Computed values

Task: estimate the GGA-PBEsol result for migration of titanium in the plane of the coincidence interface between Cu(111) and the N-terminated (111) face of TiN (4:3 coincidence cell, rotation angle 30°, TiN strained by -2.4% and -2.4%) (remark: the same calculation in r2SCAN missed its lab check; an idealized interface).
Answer: Em of the substitutional Ti–Cu vacancy pair along [-101] 1.83 eV and Em of the substitutional Ti–Cu vacancy pair along [1-21] 1.83 eV